Simulation summary

a regular O atom (as a self-trapping site) near the interface of amorphous HfO2 on amorphous SiO2 (1.1 Å into the amorphous HfO2 from interface 1, at a site bonded to 2 Hf) was studied in HSE06 (remark: one site in one model), where its total spin magnetization in charge state +1 equals 1 μ_B and its largest local magnetic moment by Hirshfeld analysis, on O, charge state +1 equals 0.76 μ_B.
V on an interstitial site at the Shockley partial with a 90° angle between Burgers vector and dislocation line in Si (Fd-3m) (Burgers vector 1/6⟨112⟩, line along ⟨110⟩, glide plane (111), core structure: glide set, with the double-period reconstruction, one defect per 15.4 Å of line) was studied in HSE06 on r2SCAN geometries (remark: not checked against measurements), where its ground-state charge of the core-segregated defect with EF at the middle of the band gap equals 1 e, its most stable charge state in the bulk with the Fermi level at mid-gap equals 1 e, its +2/+1 charge-state transition energy at the dislocation core, referenced to the bulk valence band edge equals 0.27 eV, its ε(+2/+1) − E_VBM in the bulk equals 0.44 eV and its ε(+1/0) − E_VBM in the bulk equals 1.00 eV.
The point defect Pt_{Ge} in Ge (at the measured lattice, charge +1, spin 1/2, about C3v symmetry, nucleus: Ge with 1 Pt at 2.41 Å and 3 Ge at 2.44 to 2.48 Å, 2.41 Å from the atom with the most spin, mean of 3 alike) was studied in HSE06 (remark: sensitive to the k-mesh), where its ∫(ρ↑ − ρ↓) dV over the atom's Voronoi cell equals 0.037 electrons, its s-orbital spin population in the atom's PAW sphere equals 0.001 electrons, its l = 1 component of the spin population in the atom's PAW sphere equals 0.009 electrons and its d-orbital spin population in the atom's PAW sphere equals 0.004 electrons.
Within rev-vdW-DF2, Ga on In's site beside a vacancy of Se in free-standing monolayer InSe (remark: such values missed their lab check) is found to have a (0/1-) acceptor level above the valence band of 1.72 eV, a (0/1-) acceptor level below the conduction band of -0.25 eV, a (0/-1) charge transition level relative to the vacuum level of -4.44 eV, a (1-/2-) double acceptor level above the valence band of 2.33 eV, a (1-/2-) double acceptor level below the conduction band of -0.87 eV and a (-1/-2) charge transition level relative to the vacuum level of -3.83 eV.
An O atom (bonded to 2 Ga and 2 Zn; 3.46 Å from the defect) at interstitial H (charge +1; as a hydroxyl; nearest metals Ga at 2.4 Å, Zn at 2.6 Å, Zn at 2.6 Å, Ga at 2.8 Å and Zn at 3.1 Å) in a-In–Ga–Zn–O with cation ratio In:Ga:Zn = 1:3:6 was studied in r²SCAN (remark: such values missed their lab check; a learned potential made the glass), where its C_Q(¹⁷O) equals 3.33 MHz and its ηQ equals 0.59.
Within rev-vdW-DF2//r2SCAN+rVV10, NH2 at the β-Si3N4(0001) surface, 6.0 Si–H bonds and 6.0 NH per nm² (coverage 0.67 per nm², reacted: its N on 1 Si, H came loose from the slab, and in the surface 1 Si-H bond opened) (remark: not checked against measurements; other products may be lower) is found to have a ΔE_ads, reactive, from the gas phase (exothermic < 0) of -0.94 eV.
Within r2SCAN ΔSCF, amorphous In-Ga oxide (In:Ga = 1:2) (defect-free, quenched sample 7) (remark: such values missed their lab check; a learned potential made the glass) is found to have a change in mean BE(O 1s) − mean BE(In 3d) vs. crystalline In2O3 of 0.31 eV and a shift in mean XPS binding energy difference (O 1s − Ga 2p), referenced to crystalline β-phase Ga2O3 of -0.15 eV.
Within G0W0@ωB97X-D3(BJ)//ωB97X-D3(BJ), gaseous As(OH)2 (name: dihydroxoarsenic) (remark: not checked against measurements) is found to have an ionisation energy of occupied level 13, counted from the highest, degenerate levels grouped of 30.9 eV and an ionisation energy of occupied level 14, counted from the highest, degenerate levels grouped of 31.8 eV.
Within HSE06 + one-dimensional multiphonon theory, a nearest-neighbor Mg_{Hf}–V_{O} pair in m-HfO2 (on the O site with 3 Hf neighbours at a mean 2.08 Å, net spin 0 μB at charge 0 and 1 μB at charge -1, in a metastable form at charge 0) (remark: from an extrapolated curve; such values missed their lab check badly, and real capture can be far faster) is found to have a direct multiphonon electron capture cross-section at room temperature, charge state 0 of 2.3e-15 cm², a direct multiphonon electron capture cross-section at 150 K, charge state 0 of 3.5e-15 cm², a direct multiphonon electron capture cross-section at 450 K, charge state 0 of 1.7e-15 cm², an electron capture coefficient Cn at room temperature by direct multiphonon capture, initial charge state 0 of 2.2e-08 cm³/s and an apparent activation energy for thermally activated electron capture, from σn(T) near 300 K, capture at charge 0 of -0.02 eV.
The mean spectrum of 8 random O atoms in amorphous InGaO_x (In/Ga = 1/5) (defect-free, quenched sample 7, 1 eV broadening, energy scale calibrated to ZnO's measured peak) was studied in r2SCAN with half a core hole (remark: not checked against measurements; a learned potential made the glass), where its maximum cross-section σ_max of the 1st of 2 O K-edge absorption peaks equals 0.98 Mb and its O K-edge absorption cross section at the 2nd of 2 peaks equals 0.90 Mb.
Bismuth impurity atoms dissolved in Nb (Im-3m) was studied in r²SCAN (remark: this method missed its lab check on differences between solutes), where its activation energy for vacancy-mediated diffusion at equilibrium, referenced to the most stable site equals 3.21 eV.
Within r²SCAN, an O atom (bonded to 1 In and 2 Ga; 2.89 Å from the defect) at an O vacancy with one H 3.8 Å away (charge -1; as H on metal; the missing O was bonded to 3 Ga; the metals nearest to the vacant site are Ga at 1.4 Å, In at 2.1 Å, Zn at 2.4 Å, Ga at 3.3 Å and Ga at 3.4 Å) in amorphous In-Ga-Zn oxide (In:Ga:Zn = 1:3:2) (remark: such values missed their lab check; a learned potential made the glass; metals trap two of the electrons, and in HSE06 such forms are almost never as stable as charge +1) is found to have a C_Q(¹⁷O) of -5.51 MHz and a ηQ of 0.81.